Simulation summary

| Crystal | Space group | System | Theory | Calculated band gap in the photodiode [eV] |
|---|---|---|---|---|
| La3AsS6 | No. 36 | - | HSE06, with r2SCAN's spin-orbit correction | 2.61 |
| ScInN2 | No. 33 | - | HSE06, with r2SCAN's spin-orbit correction | 3.09 |
| Ba2Ag2ThSe5 | No. 12 | - | HSE06, with r2SCAN's spin-orbit correction | 1.67 |
| ternary skutterudite Rh2Ge3S3 | No. 148 | - | HSE06, with r2SCAN's spin-orbit correction | 1.13 |
| ZrSnTe4 | No. 36 | wavelength: 620, thickness: 100, diameter: 5, bias: 1.2, gap: HSE06, bands: hse06 | HSE06, with r2SCAN's spin-orbit correction | 0.52 |
| ZrSnSe4 | No. 44 | - | HSE06, with r2SCAN's spin-orbit correction | 0.82 |
| MgHfN2 | I41/amd | - | HSE06, with r2SCAN's spin-orbit correction | 1.72 |
| Ba2SrMoO6 | No. 14 | - | HSE06, with r2SCAN's spin-orbit correction | 3.61 |